BEEF-vdW run on W2RuPt (I4/mmm) (remark: doubtful: it includes the strain energy of another functional's geometry) finished: heat of formation = -0.12 eV/atom
SevenNet-l3i5 (machine-learned potential) run on MoWS3 (Pm) finished: heat of formation = -0.63 eV/atom